Simulation summary

## Si (Fd-3m), interstitial O at the 90° Shockley partial, Burgers vector 1/6⟨112⟩, line along ⟨110⟩, glide plane (111), core structure: glide set, with the double-period reconstruction, one defect per 15.4 Å of line
HSE06 on r2SCAN geometries results
remark: the same calculation in r2SCAN missed its lab check; may be wrong, to judge by measurements
binding energy to the dislocation in charge state 0 (positive = attractive): 1.07 eV